Computed values

According to r²SCAN+SOC, a substitutional N impurity at the C site (N_C) (site 2 of 3) in HfTi3Mo4C8 (P-1, #2) (1 in 24) has a density of states N(E) averaged over approximately E_F ± 0.4 eV of 0.294 states/eV per atom.
According to DFT (r2SCAN), a neutral La-on-Au antisite defect (La_Au) (5-fold site) in LaAu2Ge2 (P4/nmm, #129) (30-atom cell) has a density of states N(E) averaged over approximately E_F ± 0.4 eV of 0.358 states/eV per atom.
According to r²SCAN+rVV10, CrAu2 (I4/mmm) has a density of states N(E) averaged over approximately E_F ± 0.4 eV of 0.495 states/eV per atom and a highest spin magnetic moment among all atomic sites of 3.784 μ_B.
At the TM level, a substitutional Mo impurity at the Pd site (Mo_Pd) (site 1 of 4) in Pd20Te7 (R-3, #148) (1 in 20) shows a density of states N(E) averaged over approximately E_F ± 0.4 eV of 0.525 states/eV per atom.
According to DFT (r2SCAN), a neutral B interstitial defect (B_i) in SrNi3Si2 (P6_3/mmc, #194) (36-atom cell) has a density of states N(E) averaged over approximately E_F ± 0.4 eV of 0.462 states/eV per atom.
At the DFT (LDA) level, a substitutional Ta impurity at the Co site (Ta_Co) in Heusler TiCo2Al (25% Ta) shows a density of states N(E) averaged over approximately E_F ± 0.4 eV of 0.938 states/eV per atom, a M_tot per cell of 0.000 μ_B and a highest spin magnetic moment among all atomic sites of 0.000 μ_B.
According to r²SCAN-L, the neutral Ag vacancy (V_Ag) in Ba2AgAuAs2 (P-6m2, #187) (24-atom cell) has a density of states N(E) averaged over approximately E_F ± 0.4 eV of 0.221 states/eV per atom.
According to DFT (r2SCAN), a neutral Nb-on-Pd antisite defect (Nb_Pd) in NbPd2Al (P4/mmm, #123) (32-atom cell) has a density of states N(E) averaged over approximately E_F ± 0.4 eV of 0.588 states/eV per atom.
At the rVV10 level, a substitutional Hf impurity at the La site (Hf_La) (next to 3 Pt) in La8IrPt5 (I-4, #82) (12.5% Hf) shows a density of states N(E) averaged over approximately E_F ± 0.4 eV of 0.816 states/eV per atom.
At the DFT (r2SCAN) level, La substituting for Sr in SrAg3Al2 (P6/mmm) (16.7% La) shows a density of states N(E) averaged over approximately E_F ± 0.4 eV of 0.448 states/eV per atom.
According to DFT-PBEsol, SrRu2P2 (I4/mmm, #139) has a density of states N(E) averaged over approximately E_F ± 0.4 eV of 0.344 states/eV per atom.
According to TM, a substitutional S impurity at the Te site (S_Te) in Sr4BiTe3 (Pm-3m, #221) (1 in 12) has a density of states N(E) averaged over approximately E_F ± 0.4 eV of 0.515 states/eV per atom.
At the hybrid DFT (HSE06) level, a substitutional Ni impurity at the Co site (Ni_Co) in Pt2Co2SiGe (P4mm, #99) (25% Ni) (remark: doubtful: the cell isn't fully relaxed) shows a density of states N(E) averaged over approximately E_F ± 0.4 eV of 0.181 states/eV per atom, a spin polarization around the Fermi energy of -34.88 %, a M_tot per cell of 3.12 μ_B and a highest spin magnetic moment among all atomic sites of 1.691 μ_B.
At the HISS level, Ba4Ag2Ga (R-3m, #166) shows a density of states N(E) averaged over approximately E_F ± 0.4 eV of 0.644 states/eV per atom.
At the r²SCAN+SOC level, a neutral Rh-on-V antisite in VRh2Pt (Ama2) (32-atom cell) shows a density of states N(E) averaged over approximately E_F ± 0.4 eV of 0.942 states/eV per atom.
According to vdW-DF2, the neutral In vacancy (V_In) (site 1 of 2) in Mg12PtIn3 (P4/mmm, #123) (32-atom cell) has a density of states N(E) averaged over approximately E_F ± 0.4 eV of 0.427 states/eV per atom.